Task: estimate the r2SCAN+U result for Al2VO5 [Cmcm] (remark: without LO-TO splitting).
Answer: ω$_{max}$(Γ) 911 cm-1

Q: What does r2SCAN+U give for the zinc vanadium oxide ZnV$_{3}$O$_{8}$ [Iba2] (temperature: 300 K)?
A: The κ$_{L}$ is 2.0 W/m-K, the lattice contribution to thermal conductivity in the isotopically pure limit is 2.1 W/m-K, the lattice contribution to the thermal conductivity with 100 nm grains is 1.7 W/m-K, the phononic thermal diffusivity is 0.84 mm²/s, the isochoric heat capacity Cv is 2.45 MJ/(m³ K) and the anharmonic linewidth/frequency (heat-capacity-weighted, %) is 2.7.

Q: What does r2SCAN meta-GGA give for KBeP3O9 [P212121]?
A: The RMS atomic displacement (K, a axis, 298 K) is 0.137 Å, the root mean square displacement (RMSD) of K along the crystallographic b axis at 298 K is 0.167 Å, the r.m.s. amplitude of thermal vibration of K along the c-axis at T = 298 K is 0.141 Å, the RMS atomic displacement (Be, a axis, 298 K) is 0.089 Å, the root mean square displacement (RMSD) of Be along the crystallographic b axis at 298 K is 0.093 Å and the r.m.s. amplitude of thermal vibration of Be along the c-axis at T = 298 K is 0.097 Å.

Q: What does r2SCAN meta-GGA give for ullmannite-type IrSbSe [P2$_{1}$3] (temperature: 600 K)?
A: The frequency at 50% cumulative lattice thermal conductivity is 59 cm-1 and the frequency at 90% cumulative lattice thermal conductivity is 115 cm-1.

Q: What does r2SCAN meta-GGA give for ordered TiGe$_{0.5}$Si$_{1.5}$ [C222$_{1}$]?
A: The direction-averaged coefficient of linear thermal expansion (CLTE) at 300 K is 10.4 ×10⁻⁶ K⁻¹, the mean coefficient of linear thermal expansion from 300 to 1000 K is 11.4 ×10⁻⁶ K⁻¹, the coefficient of thermal expansion at 300 K in the full quasiharmonic approximation is 10.9 ×10⁻⁶ K⁻¹, the electronic component α$_{e}$ of the coefficient of thermal expansion is 0.1 ×10⁻⁶ K⁻¹, the thermodynamic Gruneisen parameter (300 K) is 1.67 and the thermal pressure coefficient at 300 K is 4.2 MPa/K.

Q: What does r2SCAN meta-GGA give for β-Ta [P42/mnm] (at 300 K)?
A: The median mean free path Λ of thermal energy carriers is 41 nm, the median speed of heat-carrying phonons is 2.0 km s⁻¹ and the median phonon lifetime (heat-carrying modes) is 19 ps.

Q: What does HSE06 with spin–orbit coupling give for electron carriers in potassium silver tantalum sulfide K$_{2}$AgTaS$_{4}$ [Fddd]?
A: The Seebeck coefficient at 600 K and a carrier concentration of 1e+18 cm⁻³ is -736 uV/K, the Seebeck coefficient at 600 K and a carrier concentration of 1e+19 cm⁻³ is -537 uV/K, the Seebeck coefficient at 600 K and a carrier concentration of 1e+20 cm⁻³ is -340 uV/K and the Seebeck coefficient at 600 K and a carrier concentration of 1e+21 cm⁻³ is -146 uV/K.

Task: estimate the r2SCAN+rVV10 result for the yttrium palladium bromide Y$_{6}$PdBr$_{10}$ [P$\bar{1}$] (temperature: 600 K).
Answer: cubic anharmonic force as a percentage of the harmonic force at classical thermal displacements 29, four-phonon percentage of the total scattering rate of heat-carrying phonons 22 and off-diagonal contribution to lattice thermal conductivity in percent 34